| Crystal | Space group | Case | Theory | Remark | Result |
|---|---|---|---|---|---|
| VPd | P4/mmm | - | DFT-LDA | - | D(E) averaged from about 0.2 eV below to about 0.2 eV above E<sub>F</sub> 0.942 states/eV per atom; Fermi velocity averaged over the Fermi surface 3.833 10⁵ m/s |
| SnSr<sub>2</sub>O<sub>4</sub> | Cmce, #64 | Sn-site Ir (Ir<sub>Sn</sub>), substitution level 1/4 | vdW-DF2 | doubtful: it includes the strain energy of another functional's geometry | substitution energy 2.85 eV |
| WMn2Si | P4/mmm | Ge substituting for Si, 1 in 8 | GGA-PBEsol | - | calculated energy gap between occupied and unoccupied states 0.000 eV |
| MoWS<sub>3</sub>Se | Pmn2<sub>1</sub>, #31 | ultrathin sheet, 2-layer | rVV10 | doubtful | average electron effective mass 0.45 m₀ |
| Mg3Zn3S5Se | Cm | (010) surface, 5.9 Å film | PET-OMat-S (machine-learned potential) | - | surface formation energy 0.51 J m-2 |
| Ba<sub>5</sub>P<sub>4</sub> | Cmce, #64 | - | HSE12s | - | calculated E<sub>g</sub>^dir 1.729 eV |
| PdIrNb<sub>2</sub>Si<sub>2</sub> (010) | Pmc2<sub>1</sub>, #26 | film 22.0 angstroms in thickness | MACE-MPA-0 (machine-learned potential) | - | surface formation energy 2.31 J m-2 |
| Ir<sub>3</sub>TiLa<sub>2</sub>Si<sub>4</sub> | P-4m2, #115 | - | GGA-PBEsol | - | D(E) averaged from about 0.4 eV below to about 0.4 eV above E<sub>F</sub> 0.646 states/eV per atom |